Simulation summary

Formula; Case; Method; Remark; Pseudocubic short-axis length [Å]; Intermediate axis length of the pseudocubic unit cell [Å]; Longest pseudocubic lattice parameter [Å]
tetragonal (P42/nmc) Hf0.5Zr0.5O2 with Zn on 3.12% of the cation sites and compensating vacancies on 1.56% of the O sites; clamped to the polar phase's (111) plane at -2% biaxial strain, in its own lowest orientation, one quasi-random Zr16Hf15ZnO63 cell; LDA; "not checked against measurements; the tetragonal cell is distorted, and is tetragonal only on average"; 5.020; 5.028; 5.141
monoclinic P21/c Hf0.75Zr0.25O2 with 6.25% cation-site Sr doping and 3.12% of O sites vacant for charge compensation; stress-free, one quasi-random Hf23Zr7Sr2O62 cell; r2SCAN+rVV10; not checked against measurements; 5.104; 5.231; 5.281
antipolar orthorhombic Pbca ZrO2 with a calcium cation fraction of 3.12% and a compensating oxygen-vacancy concentration of 1.56% of O sites; clamped to the polar phase's (111) plane at 0% biaxial strain, in its own lowest orientation, one quasi-random Zr31CaO63 cell; LDA; not checked against measurements; 5.003; 5.052; 5.218
ZrO2:Ga,Ta (3.12 and 3.12 cat%, respectively) in the monoclinic P21/c phase; stress-free, one quasi-random Zr30GaTaO64 cell; r²SCAN; not checked against measurements; 5.141; 5.199; 5.334
ZrO2:La,Ge (P21/c monoclinic), La on 6.25% and Ge on 3.12% of cation sites, compensating vacancies on 1.56% of O sites; stress-free, one quasi-random Zr29La2GeO63 cell; LDA; not checked against measurements; 5.135; 5.202; 5.263
tetragonal (P42/nmc) ZrO2 with Mo on 12.5% of the cation sites and compensating vacancies on 6.25% of the cation sites; stress-free, one quasi-random Zr26Mo4O64 cell; GGA-PBEsol; "not checked against measurements; the tetragonal cell is distorted, and is tetragonal only on average"; 5.089; 5.096; 5.175
monoclinic P21/c Hf0.5Zr0.5O2 with 6.25% cation-site Sc doping and 1.56% of O sites vacant for charge compensation; clamped to the polar phase's (001) plane at +2% biaxial strain, in its own lowest orientation, one quasi-random Hf15Zr15Sc2O63 cell; r²SCAN; not checked against measurements; 5.148; 5.152; 5.362
charge-compensated La-doped tetragonal HfO2 (P42/nmc) with La on 12.5% of cation sites and vacancies on 3.12% of O sites; stress-free, one quasi-random Hf28La4O62 cell; GGA-PBEsol; "not checked against measurements; the tetragonal cell is distorted, and is tetragonal only on average; nearer to cubic than to tetragonal"; 5.128; 5.132; 5.183
monoclinic P21/c HfO2 with 18.8% cation-site Cr doping and 4.69% of O sites vacant for charge compensation; stress-free, one quasi-random Hf26Cr6O61 cell; r²SCAN; not checked against measurements; 5.092; 5.123; 5.266
Hf0.5Zr0.5O2:La,Al (P21/c monoclinic), La on 3.12% and Al on 3.12% of cation sites, compensating vacancies on 1.56% of O sites; stress-free, one quasi-random Hf15Zr15LaAlO63 cell; GGA-PBEsol; not checked against measurements; 5.117; 5.180; 5.298
monoclinic (P21/c) ZrO2 with Y on 6.25% of the cation sites, compensating vacancies on 1.56% of the O sites and uncompensated vacancies on 1.56% of the O sites; stress-free, one quasi-random Zr30Y2O62 cell; GGA-PBEsol; not checked against measurements; 5.160; 5.209; 5.317
tetragonal P42/nmc HfO2 co-doped with Sc on 6.25% of cation sites and F on 3.12% of anion sites; stress-free, one quasi-random Hf30Sc2O62F2 cell; r²SCAN; not checked against measurements; 5.064; 5.068; 5.206
charge-compensated Gd-doped tetragonal Hf0.5Zr0.5O2 (P42/nmc) with Gd on 6.25% of cation sites and vacancies on 1.56% of O sites; clamped to the polar phase's (111) plane at +2% biaxial strain, in its own lowest orientation, one quasi-random Hf15Zr15Gd2O63 cell; GGA-PBEsol; "not checked against measurements; the tetragonal cell is distorted, and is tetragonal only on average"; 5.111; 5.144; 5.215
non-polar orthorhombic (Pbcn) HfO2 with Al on 6.25% of the cation sites, Ce on 3.12% of the cation sites and compensating vacancies on 1.56% of the O sites; stress-free, one quasi-random Hf29Al2CeO63 cell; GGA-PBEsol; not checked against measurements; 4.948; 5.154; 5.603
antipolar orthorhombic (Pbca) ZrO2 with Sc on 6.25% of the cation sites and compensating vacancies on 1.56% of the O sites; clamped to the polar phase's (111) plane at +3% biaxial strain, in its own lowest orientation, one quasi-random Zr30Sc2O63 cell; GGA-PBEsol; not checked against measurements; 5.095; 5.145; 5.293
charge-compensated Sr-doped tetragonal Hf0.5Zr0.5O2 (P42/nmc) with Sr on 3.12% of cation sites and vacancies on 1.56% of O sites; clamped to the polar phase's (001) plane at 0% biaxial strain, in its own lowest orientation, one quasi-random Zr16Hf15SrO63 cell; r²SCAN; "not checked against measurements; the tetragonal cell is distorted, and is tetragonal only on average"; 5.057; 5.111; 5.278
monoclinic (P21/c) ZrO2 with Ti on 9.38% of the cation sites; stress-free, one quasi-random Zr29Ti3O64 cell; GGA-PBEsol; not checked against measurements; 5.099; 5.181; 5.283
Lu+Nb co-substituted Hf0.5Zr0.5O2 with the tetragonal P42/nmc structure (cation-site fractions: 12.5% Lu, 12.5% Nb); stress-free, one quasi-random Hf12Zr12Lu4Nb4O64 cell; LDA; not checked against measurements; 5.030; 5.047; 5.102
HfO2:La,Ta (6.25 and 6.25 cat%, respectively) in the monoclinic P21/c phase; stress-free, one quasi-random Hf28La2Ta2O64 cell; r2SCAN+rVV10; not checked against measurements; 5.124; 5.218; 5.277
monoclinic (P21/c) ZrO2 with Nb on 3.12% of the cation sites and N on 1.56% of the anion sites; stress-free, one quasi-random Zr31NbO63N cell; HSE; not checked against measurements; 5.144; 5.190; 5.323
ZrO2:Sc,V (3.12 and 3.12 cat%, respectively) in the monoclinic P21/c phase; stress-free, one quasi-random Zr30ScVO64 cell; GGA-PBEsol; not checked against measurements; 5.120; 5.188; 5.307
tetragonal (P42/nmc) ZrO2 with Sr on 3.12% of the cation sites and compensating vacancies on 1.56% of the O sites; stress-free, one quasi-random Zr31SrO63 cell; HSE; not checked against measurements; 5.096; 5.096; 5.204
monoclinic P21/c HfO2 with 6.25% cation-site Nd doping and 1.56% of O sites vacant for charge compensation; clamped to the polar phase's (001) plane at +2% biaxial strain, in its own lowest orientation, one quasi-random Hf30Nd2O63 cell; LDA; not checked against measurements; 5.100; 5.101; 5.310
orthorhombic antipolar ZrO2 (space group No. 61, Pbca) containing scandium on 12.5% and niobium on 12.5% of its cation sites; stress-free, one quasi-random Zr24Sc4Nb4O64 cell; r²SCAN; not checked against measurements; 5.011; 5.073; 5.239